First-principles data

Q: What does r²SCAN+D4 give for BiYS2I2 (Pmm2)?
A: The theoretical E_gap is 2.2 eV.